DFT results

| compound | system | method | remark | proportion of the ionic dielectric response along c arising from the soft phonon |
|---|---|---|---|---|
| perovskite SrTiO3 with 1 Zr for Ti in 4 formula units | (110) film at +2% biaxial strain, space group P1, pseudocubic axes a ≤ b | r2SCAN+rVV10 | this method missed its lab check; for one orientation of the dopants; the cell is polar, so this may be a frozen ferroelectric's response; r2SCAN+rVV10 missed a lab check of how strain shifts anatase's soft mode; omits the quantum motion that keeps real SrTiO3 non-polar | 0.31 |